Computed values

Crystal	Space group	System	Method	Remark	Result
Si3Sb4	P63/m	-	PBEsol	-	cell length a 10.82 Å; c-axis length 4.336 Å; ρ 4.311 g/cm3; nearest-neighbor distance averaged over all atoms 2.624 Å; shortest Si–neighbor distance in the first coordination shell 2.606 Å; longest Si bond length in the first coordination shell 2.654 Å
ScCu2InO4	P-3m1	-1% biaxial strain in the (0001) plane	PBE	-	strain component in the direction normal to (0001) 0.570 %
bismuth sulfide	-	two-dimensional structure, uniaxial strain of +6% parallel to the shortest primitive vector	PBE	-	valence band maximum below the vacuum level 6.43 eV
Sr2CrCoO6	P4/mmm	-	SevenNet-0 (machine-learned potential)	without LO-TO splitting	ω_max(Γ) 451 cm⁻¹